monoclinic Na2WCl6 (P2_1/c) | r²SCAN+U+rVV10 | effective mass of electrons: 7.00 m0
monoclinic Cu2Mn3O8 (C2/m) | r²SCAN+U | effective mass of electrons: 2.10 m0
monoclinic Cs3Bi2NpSe6 (C2/m) | r²SCAN+rVV10 | effective mass of electrons: 0.64 m0
Ca5CoO6 (C2/m) | r²SCAN+U | effective mass of electrons: 5.00 m0
monoclinic Pb3Se2I2 (C2/m) | r²SCAN+rVV10 | effective mass of electrons: 0.34 m0
monoclinic RbSb2 (C2/m) | r²SCAN+rVV10 | effective mass of electrons: 0.39 m0
CsMgNpTe3 (Cmcm) | r²SCAN+rVV10 | effective mass of electrons: 3.80 m0
trigonal Ge2Sb2Se5 (P-3m1) | r²SCAN+rVV10 | effective mass of electrons: 0.21 m0
monoclinic Fr2TeO2F4 (C2/m) | r²SCAN | effective mass of electrons: 0.69 m0
NdCuO2 (R-3m) | r²SCAN | effective mass of electrons: 0.65 m0
monoclinic C2Br2F4 (P2_1/c) | r²SCAN+rVV10 | effective mass of electrons: 2.90 m0
cubic Fr2CuAsCl6 (Fm-3m) | r²SCAN+rVV10 | effective mass of electrons: 0.36 m0